Q: What does DFT-PBEsol give for orthorhombic MnFeAl$_2$ (#63)?
A: The heat of formation is -0.27 eV per atom.